First-principles data

When rhombohedral Au₆Zn₇ (R3̄m, No. 166) is calculated with DFT-r2SCAN, the Drude plasma energy ħΩ_p is 5.82 eV, the rms band velocity at the Fermi level is 9.43 ×10⁵ m/s, the product of resistivity and mean free path is 14.7 ×10⁻¹⁶ Ω m², the lowest plasma frequency ωp is 5.39 eV, the maximum plasma energy ħω_p is 6.03 eV and the ρ0λ along the best axis is 14.0 ×10⁻¹⁶ Ω m². When Cu6NbVSe8 (P-42m) is calculated with DFT-r2SCAN, the elastic stiffness C11 is 81.1 GPa, the elastic stiffness C12 is 18.0 GPa, the elastic stiffness C13 is 17.9 GPa, the elastic stiffness C33 is 80.9 GPa, the elastic stiffness C44 is 20.3 GPa and the elastic stiffness C66 is 20.5 GPa. When NbVSnC (P-3m1) is calculated with DFT-r2SCAN, the theoretical band gap with SOC is 0.00 eV. When Ca2NiRhGa (Imm2) is calculated with DFT-r2SCAN, the bulk modulus is 73 GPa. When tetragonal Sr₃Ag₂Fe₂O₅Se₂ (I4/mmm, No. 139) is calculated with r²SCAN shifted to the HSE06 gap, the refractive index for 589 nm light polarised normal to the c axis is 2.66 and the refractive index at 589 nm for light polarized along c is 2.75. When orthorhombic KP₅ (Pmc2₁, No. 26) is calculated with r²SCAN+rVV10, the shortest P–P distance is 2.14 Å and the first-neighbor distance r(K–P) is 3.14 Å. When monoclinic Ca₃Ga₂Ge₄O₁₄ (C2, No. 5) is calculated with DFT-r2SCAN, the VB1–VB2 splitting is 0.09 eV. When tetragonal Cu₆NbWTe₈ (P4̄m2, No. 115) is calculated with r²SCAN+rVV10, the ΔHf is -0.17 eV/atom. When the 189Os Mössbauer parameters of monoclinic Pb₂OsO₅(OH) (Cm, No. 8) is calculated with DFT-r2SCAN, the osmium isomer shift δIS (rel. to Ir-189 source) is -1.80 mm/s. When trigonal Pt₂SbTe₃ (P3̄m1, No. 164) is calculated with r²SCAN+rVV10, the reflection dip wavelength λ_dip is 660 nm and the reflectance at the dip is 58 %. When monoclinic Ba₂BiPaS₆ (C2/m, No. 12) is calculated with r²SCAN+rVV10, the hole effective mass at 23° from the normal to the ab plane is 2.0 m0, the hole effective mass along [010] is 2.9 m0 and the effective hole mass 3° away from the [101̄] direction is 4.5 m0. We ran DFT-r2SCAN on monoclinic Ti₂Rh₂BiSb (Pm, No. 6) and found that its me* at 2° from [101] is 0.79 m0 and its electron effective mass perpendicular to that direction is 0.88 m0. When orthorhombic VIr₅ (Cmmm, No. 65) is calculated with DFT-r2SCAN, the bulk modulus is 355 GPa. We ran DFT-r2SCAN on Ni2Ir (P-3m1) and found that its hyperbolic window width is 0.00 eV and its average interband ε₂ between 800 and 2500 nm is 52. We ran DFT-r2SCAN on Zr5Ni (P4/mmm) and found that its interband imaginary permittivity ε″ at 3 eV is 14 and its interband imaginary permittivity ε″ at 5 eV is 8.7. We ran r²SCAN+rVV10 on rhombohedral Rb₂Na₂BaSb₂ (R3̄m, No. 166) and found that its me* is 0.18 m0.